Computed values

The (01-14) surface of Ba6AgS5 (P-3m1) was studied in r2SCAN+rVV10, where its work function φ equals 2.02 eV.
Within DFT-HSE06, Cu7Mn4InGe4Se16 (P1) is found to have a formation enthalpy of -0.50 eV/atom.